Calculated properties

crystal; system; functional; remark; infrared intensity (per cell, summed over both in-plane directions) [km/mol]
(101) surface of α-cristobalite SiO2 with 4.9 Q³ silanols/nm²; "band of the bend of OH bonded to Si (the higher in wavenumber of 2 such; one mode per cell) at the reacting site before the step Zn-O-H* + HfCl4 → Zn-O-HfCl3* + HCl (earlier: ZnMe2 binds at O-H and loses Me as CH4, then H2O replaces the grafted group's Me with OH, releasing CH4), 1.6 nm² cell"; DFT-PBEsol; "not checked against measurements; rough, from few k-points"; 54